Computed values

Calculations on Pd on the Li site (Pd_Li) in CrLi2F6 (No. 136) (1 of 8 replaced) with r2SCAN meta-GGA yield a total spin moment per cell of 11 μB and a largest local magnetic moment (spin contribution) of 2.093 μB.
With DFT (PBEsol), we obtain for a neutral Ti vacancy (site 1 of 3) in Ti3SiO8 (Pm) (24-atom cell) a total spin moment per cell of 2 μB and a largest local magnetic moment (spin contribution) of 0.837 μB.
With r2SCAN+D3(BJ), we obtain for Re on the W site (Re_W) in wolframite-type WMgO4 (1 of 4 replaced) a total spin moment per cell of 1 μB.
With mBEEF, we obtain for Hg on the Cu site (Hg_Cu) in hexagonal delafossite CuYO2 (1 of 8 replaced) a total spin moment per cell of 1 μB and a largest local magnetic moment (spin contribution) of 0.285 μB.
With r2SCAN+SOC, we obtain for Pb on the Bi site (Pb_Bi) in BiAgF4 (No. 109) (1 of 4 replaced) a total spin moment per cell of 0.946 μB, a largest local magnetic moment (spin contribution) of 0.347 μB and a highest atom-resolved orbital moment mL in absolute value of 0.095 μB.
With HSE06 hybrid DFT, we obtain for a neutral Cu interstitial in Ba2CuAuO4 (P4/mmm) (32-atom cell) (remark: doubtful) a total spin moment per cell of 3.018 μB.
Calculations on Ru substituting for Pt in 1T-PtS2 (P-3m1) (1 in 9) with rVV10 (remark: doubtful) yield a total spin moment per cell of 0.347 μB and a largest local magnetic moment (spin contribution) of 0.177 μB.
Calculations on In substituting for Mo (next to 1 S, 2 Se and 3 Te) in Mo3S2SeTe3 (Cm) (1 in 15) with AK13 yield a total spin moment per cell of 2.998 μB and a largest local magnetic moment (spin contribution) of 0.612 μB.
With DFT (PBEsol), we obtain for C substituting for N (5-fold site) in Ca2NbN3 (Cmc21) (5.56% C) a total spin moment per cell of 1 μB and a largest local magnetic moment (spin contribution) of 0.420 μB.
With HSE06 hybrid DFT, we obtain for a neutral Ag vacancy (V_Ag) in AgMgCl3 (No. 11) (40-atom simulation cell) (remark: doubtful) a total spin moment per cell of 1 μB.
Calculations on Ga on the Zr site (Ga_Zr) in ZrBaO3 (No. 140) (1 of 6 replaced) with r2SCAN meta-GGA (remark: doubtful) yield a total spin moment per cell of 1.001 μB.
Calculations on N on the O site (N_O) (2-fold site) in SbTaO4 (No. 52) (x_N = 6.25%) with r2SCAN meta-GGA yield a total spin moment per cell of 1 μB and a largest local magnetic moment (spin contribution) of 0.691 μB.